Calculated properties

Q: What does the study of adsorption in HSE06 (starting from r²SCAN's structures) give for NiPtO$_{3}$ (001) [P2$_{1}$/c]?
A: The NH$_{3}$ adsorption energy (HSE06) is -2.35 eV.

Q: What does the study of adsorption in HSE06 (starting from r²SCAN's structures) give for a (100) slab of rutile (TiO$_{2}$)?
A: The NH$_{3}$ adsorption energy (HSE06) is -1.03 eV.